{"compound": "intermetallic SrCaPt2Ga4", "space_group": "Amm2, No. 38", "method": "r2SCAN", "absorption of a small sphere in water (400 to 700 nm) [μm²/μm³]": 22, "absorption of a small sphere in water (700 to 1350 nm) [μm²/μm³]": 5.8}
{"compound": "AgTeSe", "space_group": "R3m", "method": "r2SCAN+rVV10", "absorption of a small sphere in water (400 to 700 nm) [μm²/μm³]": 24, "absorption of a small sphere in water (700 to 1350 nm) [μm²/μm³]": 17}
{"compound": "Hf4NiPt", "space_group": "I422", "method": "r2SCAN", "absorption of a small sphere in water (400 to 700 nm) [μm²/μm³]": 17, "absorption of a small sphere in water (700 to 1350 nm) [μm²/μm³]": 4.1}
{"compound": "thulium copper silicide TmCuSi", "space_group": "P63/mmc, No. 194", "method": "r2SCAN", "absorption of a small sphere in water (400 to 700 nm) [μm²/μm³]": 24, "absorption of a small sphere in water (700 to 1350 nm) [μm²/μm³]": 4.0}
{"compound": "yttrium bismuth telluride YBiTe", "space_group": "P4/nmm, No. 129", "method": "r2SCAN+rVV10", "absorption of a small sphere in water (400 to 700 nm) [μm²/μm³]": 16, "absorption of a small sphere in water (700 to 1350 nm) [μm²/μm³]": 7.9}
{"compound": "lanthanum magnesium antimonide LaMg5Sb4", "space_group": "P-3m1, No. 164", "method": "r2SCAN+rVV10", "absorption of a small sphere in water (400 to 700 nm) [μm²/μm³]": 5.7, "absorption of a small sphere in water (700 to 1350 nm) [μm²/μm³]": 2.8}
{"compound": "titanium vanadium carbide Ti2V2C3", "space_group": "C2/m, No. 12", "method": "r2SCAN", "absorption of a small sphere in water (400 to 700 nm) [μm²/μm³]": 15, "absorption of a small sphere in water (700 to 1350 nm) [μm²/μm³]": 5.2}
{"compound": "ordered Zr0.5Ti0.5Fe2", "space_group": "F-43m, No. 216", "method": "r2SCAN", "absorption of a small sphere in water (400 to 700 nm) [μm²/μm³]": 13, "absorption of a small sphere in water (700 to 1350 nm) [μm²/μm³]": 3.4}
{"compound": "intermetallic Ga5Sn2", "space_group": "C2/m, No. 12", "method": "r2SCAN", "absorption of a small sphere in water (400 to 700 nm) [μm²/μm³]": 6.0, "absorption of a small sphere in water (700 to 1350 nm) [μm²/μm³]": 1.8}
{"compound": "intermetallic CaNi2Sn", "space_group": "P63/mmc, No. 194", "method": "r2SCAN", "absorption of a small sphere in water (400 to 700 nm) [μm²/μm³]": 28, "absorption of a small sphere in water (700 to 1350 nm) [μm²/μm³]": 8.1}
{"compound": "lead lanthanum protactinium oxide PbLaPaO2", "space_group": "I4mm, No. 107", "method": "r2SCAN", "absorption of a small sphere in water (400 to 700 nm) [μm²/μm³]": 18, "absorption of a small sphere in water (700 to 1350 nm) [μm²/μm³]": 8.6}
{"compound": "intermetallic Y3RhCu2", "space_group": "P4/mmm, No. 123", "method": "r2SCAN", "absorption of a small sphere in water (400 to 700 nm) [μm²/μm³]": 27, "absorption of a small sphere in water (700 to 1350 nm) [μm²/μm³]": 7.2}